Calculated properties

Within PBEsol on HSE06 geometries, Hf on In's site next to interstitial O in bixbyite In2O3 [Ia-3] (charge 0, spin 1/2, on the In site with 6 O at a mean 2.19 Å, about C1 symmetry, nucleus: In with 6 O at 2.12 to 2.27 Å, 2.58 Å from the atom with the most spin) (remark: this charge is never the stable one; the isotropic part lacks core polarization) is found to have an A_iso(¹¹⁵In) of -49.4 MHz and an axial hyperfine parameter b for indium-115 (with A∥ = a + 2b) of 3.12 MHz.